DFT results

- monoclinic RuCo2NiSi8 (P2/m, monoclinic), -0.5% biaxial strain in the (001) plane: GFN1-xTB (tight binding) energy difference ΔE with respect to the unstrained lattice 0.350 meV/atom, half-trace of the in-plane stress tensor (compression negative) -0.630 GPa
- hexagonal ordered Pt2Ge0.5Si0.5 (P-6m2, hexagonal): MACE-MPA-0 (machine-learned potential) ΔE_f -0.3 eV/atom
- tetragonal Fe5CoPtNi (P4/mmm, tetragonal): MACE-MPA-0 (machine-learned potential) G_H 59.38 GPa, Hill-averaged Young's modulus 159.6 GPa, elastic modulus C11 210.6 GPa, elastic modulus C12 124.1 GPa, elastic modulus C13 165.5 GPa, elastic modulus C33 224.6 GPa
- tetragonal Zn2SiO4 (I-42d, tetragonal), -3% biaxial strain in the (001) plane, other dimensions held: SevenNet-0 (machine-learned potential) energy difference ΔE with respect to the unstrained lattice 18.43 meV/atom, half-trace of the in-plane stress tensor (compression negative) -8.504 GPa
- TaReTe4 (P-6m2), at 4 GPa: DFT-r2SCAN D(E) averaged from about 0.2 eV below to about 0.2 eV above E_F 0.773 states/eV per atom
- orthorhombic AgCu3O2 (Cmce, orthorhombic), -2% uniaxial strain along [100]: DFT-PBEsol energy difference ΔE with respect to the unstrained lattice 0.675 meV/atom, uniaxial tensile stress (negative in compression) -0.748 GPa
- quartz-type GeO2: DFT-PBEsol ΔE_f -1.6 eV/atom [measured: formation enthalpy = -131.7 kcal/mol (quartz type)]
- tetragonal ThGeS (I4/mmm, tetragonal): PET-MAD-S 1.6 (machine-learned potential) ΔE_f -1.6 eV/atom
- ZnIrAs2 (R3m): DFT-PBEsol D(E) averaged from about 0.2 eV below to about 0.2 eV above E_F 0.433 states/eV per atom, mean Fermi velocity ⟨v_F⟩ 5.654 10⁵ m/s
- cubic W3Mn3B (Fd-3m, cubic): DFT-PBE ΔE_f -0.1 eV/atom
- rhombohedral CdHgSeTe (R3m, rhombohedral): Stillinger-Weber (force field) volume per atom 31 Å³ per atom
- Rb2ZnSeSO6 (R-3m): DFT-PBE effective mass of electrons 0.59 m₀
- trigonal HfTiMoN3 (P3m1, trigonal): PW91 D(E) averaged from about 0.2 eV below to about 0.2 eV above E_F 0.519 states/eV per atom
- trigonal HfSiC2 (P3m1, trigonal), +2% uniaxial strain along [0001]: HSE06@PBE computed band gap E_g 1.7 eV
- BiVO4 (P-4m2): DFT-r2SCAN (remark: doubtful: it includes the strain energy of another functional's geometry) ΔE_f -1.6 eV/atom
- tetragonal FeCo3 (P4/mmm, tetragonal), +1% biaxial strain in the (001) plane: DFT-PBEsol volume per atom 11 Å³ per atom
- monoclinic RuNiGeSi (P21/m, monoclinic), +1.5% biaxial strain in the (010) plane: DFT-PBE length of lattice vector a 5.682 angstrom, unit-cell edge length b 3.047 angstrom, unit-cell edge length c 6.451 angstrom, D_calc 7.748 g/cc, average nearest-neighbour interatomic distance 2.404 angstrom, minimum distance from Ge to its nearest neighbors 2.460 angstrom
- tetragonal InGa2Al2As5 (I-4m2, tetragonal), +3% biaxial strain in the (001) plane: r2SCAN+D3(BJ) effective mass of electrons 0.07 m₀
- GeSe, nanosheet: CHGNet 0.3.0 (machine-learned potential) (remark: without LO-TO splitting) ω_max(Γ) 188 1/cm
- HfSiO4 (Cmmm): GLLB-SC effective mass of electrons 0.60 m₀
- cubic Nb4AlTe8 (F-43m, cubic): SevenNet-l3i5 (machine-learned potential) volume per atom 28 Å³ per atom
- tetragonal WCoGe2Si2 (P4/mmm, tetragonal): MACE-MPA-0 (machine-learned potential) G_H 90.39 GPa, Hill-averaged Young's modulus 231.1 GPa, elastic modulus C11 274.8 GPa, elastic modulus C12 153.3 GPa, elastic modulus C13 101.1 GPa, elastic modulus C33 305.3 GPa
- hexagonal Ta2Nb2TiMoN6 (P-6, hexagonal): DFT (LDA) D(E) averaged from about 0.4 eV below to about 0.4 eV above E_F 0.143 states/eV per atom
- ScAlN2 (P3m1), +3% biaxial strain in the (0001) plane, other dimensions held: DFT-PBEsol direction-averaged optical dielectric constant 6.040
- wurtzite CdTe, +2% biaxial strain in the (11-20) plane, other dimensions held: DFT-PBEsol energy difference ΔE with respect to the unstrained lattice 6.829 meV/atom, half-trace of the in-plane stress tensor (compression negative) 1.713 GPa
- ordered Ge0.5Sn0.5Se2, nanosheet: DFT-PBEsol (remark: without LO-TO splitting) ω_max(Γ) 284 1/cm
- tetragonal Sc2PBr (P4/mmm, tetragonal), at 4 GPa: PET-MAD-S 1.6 (machine-learned potential) min. optical phonon freq. at Γ (imag. as negative) 65.28 1/cm
- orthorhombic K2PtSeS (Pmmm, orthorhombic), -2.4% biaxial strain in the (001) plane: DFT (LDA) length of lattice vector a 3.564 angstrom, unit-cell edge length b 6.844 angstrom, unit-cell edge length c 9.485 angstrom, D_calc 5.517 g/cc, average nearest-neighbour interatomic distance 2.701 angstrom, minimum distance from Pt to its nearest neighbors 2.344 angstrom
- In4AlBAs6 (P3m1): PET-OMAD-S (machine-learned potential) (remark: without LO-TO splitting) ω_max(Γ) 576 1/cm
- Cs2NaInF6 (Fm-3m): PBE0 computed smallest direct gap 8.653 eV
- cubic antiperovskite Ca3SnO, +2.25% shear strain between [001] and [110]: DFT-r2SCAN (remark: without LO-TO splitting) ω_max(Γ) 306 1/cm
- InSc2N3 (P-3m1), +1.6% biaxial strain in the (0001) plane: PBE+rVV10L energy difference ΔE with respect to the unstrained lattice 7.819 meV/atom, half-trace of the in-plane stress tensor (compression negative) 6.620 GPa